{"compound": "bare Si0.5Ge0.5(100), with buckled dimers (p(2×2))", "system": "surface Ge atom (bonded to 2 Si and Ge, and to Al of the adsorbate; 0.4 Å below the adsorbate-free surface's top heavy atom) beside reacted AlMe2Cl (split into CH3AlCl (on Ge and Si) and CH3 (on Si)), coverage 0.82 per nm²", "method": "PBEsol ΔSCF on r2SCAN+rVV10 geometries", "remark": "its lab check passed, but had no case like this; one random arrangement of the alloy; a 3p hole stands in for the 3d one; other products may be lower", "core-level Ge 3d5/2 binding energy (from the vacuum level of the adsorbate-free surface, calibrated to one measured line) [eV]": 34.02, "core-level Ge 3d5/2 binding-energy shift (relative to the substrate's own line) [eV]": 0.09}
{"compound": "bare Ge(100) p(2×2) surface with tilted dimers", "system": "surface Ge atom (bonded to 3 Ge, and to W of the adsorbate; 0.5 Å below the adsorbate-free surface's top heavy atom) beside intact adsorbed WF6, 0.78 nm⁻² coverage", "method": "PBEsol ΔSCF on r2SCAN+rVV10 geometries", "remark": "its lab check passed, but had no case like this; partly dissociated, with a bond stretched by over 18%; a 3p hole stands in for the 3d one", "core-level Ge 3d5/2 binding energy (from the vacuum level of the adsorbate-free surface, calibrated to one measured line) [eV]": 33.61, "core-level Ge 3d5/2 binding-energy shift (relative to the substrate's own line) [eV]": -0.21}